First-principles data

r2SCAN+rVV10 predicts that HNEt2 adsorbed on bare monoclinic HfO2(-111) (coverage 0.76 per nm², intact) has a shortest N(adsorbate)-Hf(surface) bond length of 2.36 angstrom, a largest adsorption-induced change in C-N bond length of 0.034 angstrom and a largest adsorption-induced change in C-H bond length of -0.014 angstrom.